DFT results

Q: What does r2SCAN give for Ni4MnO8 (C2/m)?
A: The formation energy is -1.18 eV/atom.

Q: What does PBE give for ThGeSi (Cmcm)?
A: The formation energy is -0.59 eV/atom.

Q: What does PBE give for SiN (Cmc21)?
A: The formation energy is -0.81 eV/atom.

Q: What does r2SCAN give for CaTm4C2O3 (R-3m)?
A: The formation energy is -2.29 eV/atom.

Q: What does r2SCAN give for PdCuSn (P63/mmc)?
A: The formation energy is -0.18 eV/atom.

Q: What does r2SCAN give for LiPdGa2 (Fm-3m)?
A: The formation energy is -0.52 eV/atom.

Task: estimate the r2SCAN+U result for KCoCrF6 (F-43m).
Answer: formation energy -2.85 eV/atom

Q: What does r2SCAN give for Cu3ScS3 (R-3)?
A: The formation energy is -0.94 eV/atom.

Q: What does r2SCAN give for Fe3Br2Cl6 (P1)?
A: The formation energy is -0.98 eV/atom.

Q: What does r2SCANh give for defect chalcopyrite CdAl2S4?
A: The formation energy is -1.19 eV/atom.

Task: estimate the PBEsol result for Zr3Co (Pnma).
Answer: formation energy -0.20 eV/atom

As measured, MgH2 (P42/mnm) has a formation enthalpy of -76.1 kJ/mol (298 K).
Q: What does r2SCAN give for MgH2 (Fd-3m)?
A: The formation energy is -0.19 eV/atom.

Q: What does PBE give for Lu2O2Te (I4/mmm)?
A: The formation energy is -2.83 eV/atom.

Task: estimate the r2SCAN result for Li2LaGe (Fm-3m).
Answer: formation energy -0.45 eV/atom

Q: What does r2SCAN+U+rVV10 give for AgFeCl6 (R3)?
A: The formation energy is -0.67 eV/atom.

Q: What does r2SCAN give for Ca2Ni3Ge2 (Pmma)?
A: The formation energy is -0.51 eV/atom.